hexagonal gallium(III) nitride, Li-Sc pair (Li_Ga–Sc_Ga), charge -1, spin 1/2, about C1 symmetry, nucleus: Ga with 4 N at 1.92 to 1.95 Å, 1.95 Å from the atom with the most spin; HSE06 (remark: the isotropic part lacks core polarization); ⁶⁹Ga A-tensor eigenvalue of least magnitude -87.9 MHz; intermediate-magnitude principal value of the ⁶⁹Ga hyperfine tensor -94.9 MHz; ⁶⁹Ga A-tensor eigenvalue of largest magnitude -97.4 MHz
beta-gallium(III) oxide, Mg-Zn pair (Mg_Ga–Zn_Ga), charge 0, spin 1, on the Ga site with 4 O at a mean 1.84 Å and the Ga site with 6 O at a mean 2.00 Å, about C1 symmetry, nucleus: Ga with 4 O at 1.81 to 1.90 Å, 4.81 Å from the atom with the most spin; HSE06 (remark: the ground state is unsure; the isotropic part lacks core polarization); ⁶⁹Ga A-tensor eigenvalue of least magnitude -32.8 MHz; intermediate-magnitude principal value of the ⁶⁹Ga hyperfine tensor -33.7 MHz; ⁶⁹Ga A-tensor eigenvalue of largest magnitude -34.6 MHz